DFT results

DFT-LDA predicts that Al2Ti2GeO9 in C2/m (remark: doubtful: it includes the strain energy of another functional's geometry) has a heat of formation of -2.87 eV/atom. r2SCAN-L predicts that Ta2WMo6 in C2/m (remark: doubtful: it includes the strain energy of another functional's geometry) has a heat of formation of -0.09 eV/atom. MACE-MPA-0+D3(BJ) (machine-learned potential) gives a sheet of InSb5Se4Te5 in Cm (1 layer) a heat of formation of -0.15 eV/atom. r2SCAN meta-GGA gives In8GaBi2 in Immm a heat of formation of 0.03 eV/atom. r2SCAN+SOC predicts that SnBr2 in P63/m (remark: doubtful: it includes the strain energy of another functional's geometry) has a heat of formation of -0.94 eV/atom. Measurements on SnBr2 (Pnma) find a formation enthalpy of -61.4 kcal/mol, or -0.888 eV/atom (298 K). GGA-PBEsol predicts that Gd2YZn6Al6 in Fmmm has a heat of formation of -0.43 eV/atom. MS1 gives KScTe4 in P4/nbm a heat of formation of -0.91 eV/atom. SevenNet-0 (machine-learned potential) predicts that Cr23C6 in Fm-3m has a heat of formation of -0.21 eV/atom. When it is measured, the formation enthalpy is -87.2 kcal/mol (298 K).